Simulation summary

DFT (r2SCAN) run on Na3Li2Fe3Zr2Ti2O15 (P321) finished: volumetric mass density = 4.24 g cm⁻³, energy relative to competing phases = 74 meV/atom, E_coh = 5.67 eV per atom
DFT (r2SCAN) run on CrHf3N5 (C2/m) finished: volumetric mass density = 10.81 g cm⁻³, energy relative to competing phases = 43 meV/atom, E_coh = 6.77 eV per atom
r²SCAN+rVV10 run on Rh2OS2 (R-3m) finished: volumetric mass density = 6.50 g cm⁻³, energy relative to competing phases = 108 meV/atom, E_coh = 4.78 eV per atom
r²SCAN+U run on MnTiIrO6 (Pc) finished: volumetric mass density = 7.09 g cm⁻³, energy relative to competing phases = 16 meV/atom, DOS at the Fermi level = 0.22 per eV per atom